Calculated properties

[SevenNet-l3i5+D3(BJ) (machine-learned potential)] BiGaCS (R3m, rhombohedral), free-standing 2D crystal, 1 layer: formation energy from the elements = 0.3 eV per atom
[r²SCAN] Ag8O3F (P-3m1, trigonal): formation energy from the elements = -0.3 eV per atom
[SevenNet-0+D3(BJ) (machine-learned potential)] Sn2SiGeO8 (I-4): formation energy from the elements = -1.9 eV per atom
[PET-MAD-S 1.6+D3(BJ) (machine-learned potential)] OsRuAl4 intermetallic (C2/m, monoclinic): formation energy from the elements = -0.7 eV per atom
[PBEsol+D3] Sb4Se3S3 (Cm, monoclinic): formation energy from the elements = -0.3 eV per atom
[GGA-PBE] In3GaO6 (indium gallium oxide) (R32, rhombohedral) (remark: doubtful: it includes the strain energy of another functional's geometry): formation energy from the elements = -1.6 eV per atom
[GGA-PBEsol] TiSiC2 (R3m, rhombohedral): formation energy from the elements = -0.1 eV per atom
[PW91] Ba2SrZr2SnO9 (Cmmm, orthorhombic) (remark: doubtful: it includes the strain energy of another functional's geometry): formation energy from the elements = -3.0 eV per atom